First-principles data

Mo2SnPbO8 (space group P21) was studied in r2SCAN meta-GGA, where its formation energy from the elements equals -1.92 eV/atom.